With LDA, we obtain for Zr$_2$IrAu$_2$Zn(011) (#38) an E$_{surf}$ of 1.89 J/m^2.